First-principles data

r2SCAN meta-GGA gives Cr incorporated on the B sublattice in Al7BN8 in Cm, monoclinic (alloy with ordered site occupancies) a Cr site-projected magnetic moment inside the PAW augmentation sphere, defect charge +2 of 1.06 μ_B, a Cr site-projected magnetic moment inside the PAW augmentation sphere, defect charge +1 of 1.85 μ_B, a Cr site-projected magnetic moment inside the PAW augmentation sphere, defect charge 0 of 2.54 μ_B, a Cr site-projected magnetic moment inside the PAW augmentation sphere, defect charge -1 of 3.17 μ_B and a Cr site-projected magnetic moment inside the PAW augmentation sphere, defect charge -2 of 3.59 μ_B.